Computed values

DFT (r2SCAN) gives YRhCuAu (Pmmm) an average Bader charge of Y of 1.70 e, an average Bader charge of Rh of -0.72 e, an average Bader charge of Cu of -0.07 e and an average Bader charge of Au of -0.91 e.
r2SCAN+rVV10 gives SrGa4Se7 (Pmn21) an average Bader charge of Sr of 1.60 e, an average Bader charge of Ga of 1.07 e and an average Bader charge of Se of -0.84 e.
r2SCAN+U+rVV10 gives NaFe$_{3}$Cl$_{12}$ (R3c) an average Bader charge of Na of 0.89 e, an average Bader charge of Fe of 1.59 e and an average Bader charge of Cl of -0.47 e.
DFT (r2SCAN) gives BaAu4Bi (F-43m) an average Bader charge of Ba of 1.31 e, an average Bader charge of Au of -0.35 e and an average Bader charge of Bi of 0.08 e.
DFT (r2SCAN) gives PdInGa$_{4}$ (I4/mcm) an average Bader charge of Pd of -0.85 e, an average Bader charge of In of 0.36 e and an average Bader charge of Ga of 0.12 e.
DFT (r2SCAN) predicts that ScRh$_{4}$ZnIn$_{2}$ (P4/mmm) has an average Bader charge of Sc of 1.60 e, an average Bader charge of Rh of -0.79 e, an average Bader charge of Zn of 0.43 e and an average Bader charge of In of 0.57 e.
DFT (r2SCAN) gives Y$_{2}$RhIrGe$_{2}$ (Pmc2$_{1}$) an average Bader charge of Y of 1.70 e, an average Bader charge of Rh of -1.08 e, an average Bader charge of Ir of -1.49 e and an average Bader charge of Ge of -0.41 e.
DFT (r2SCAN) predicts that Zr4CoAg (P4/mmm) has an average Bader charge of Zr of 0.63 e, an average Bader charge of Co of -1.38 e and an average Bader charge of Ag of -1.13 e.
r2SCAN+rVV10 predicts that Ba$_{2}$PdSb$_{2}$ (C2/m) has an average Bader charge of Ba of 1.29 e, an average Bader charge of Pd of -0.74 e and an average Bader charge of Sb of -0.92 e.
DFT (r2SCAN) gives AgAu$_{5}$Sn$_{6}$ (C2/m) an average Bader charge of Ag of -0.17 e, an average Bader charge of Au of -0.75 e and an average Bader charge of Sn of 0.66 e.
DFT (r2SCAN) predicts that La$_{2}$Pt$_{3}$Ga$_{6}$ (P$\bar{6}$2m) has an average Bader charge of La of 1.65 e, an average Bader charge of Pt of -1.49 e and an average Bader charge of Ga of 0.20 e.
DFT (r2SCAN) predicts that La$_{2}$CoPt$_{3}$Si$_{4}$ (P$\bar{4}$m2) has an average Bader charge of La of 1.61 e, an average Bader charge of Co of -0.15 e, an average Bader charge of Pt of -1.81 e and an average Bader charge of Si of 0.59 e.
DFT (r2SCAN) predicts that Hf$_{3}$Pd$_{4}$P$_{4}$ (Pm) has an average Bader charge of Hf of 1.80 e, an average Bader charge of Pd of -0.39 e and an average Bader charge of P of -0.96 e.
r2SCAN+rVV10 predicts that C$_{14}$H$_{13}$NO$_{2}$ (P$\bar{1}$) has an average Bader charge of C of 0.15 e, an average Bader charge of H of 0.13 e, an average Bader charge of O of -1.25 e and an average Bader charge of N of -1.35 e.
r2SCAN+U predicts that Pb$_{2}$PaMoO$_{6}$ (C2/m) has an average Bader charge of Pb of 1.37 e, an average Bader charge of Pa of 2.89 e, an average Bader charge of Mo of 2.00 e and an average Bader charge of O of -1.27 e.
r2SCAN+rVV10 predicts that Tl2SnTe3 (Pnma) has an average Bader charge of Tl of 0.46 e, an average Bader charge of Sn of 0.77 e and an average Bader charge of Te of -0.56 e.